DFT results

r²SCAN+U predicts that monoclinic Cu2Mn3O8 (copper manganese oxide) [#12] has a bulk modulus of 160 GPa. r²SCAN with spin-orbit coupling gives Cd3BeTe4 [I-42m] a linear coefficient of the conduction edge's spin splitting in r2SCAN of 0.04 eV Å, a share of Rashba's pattern in the conduction edge's spins in r2SCAN of 0.00 % and a valley splitting of the valence edge in r2SCAN of 0.000 meV.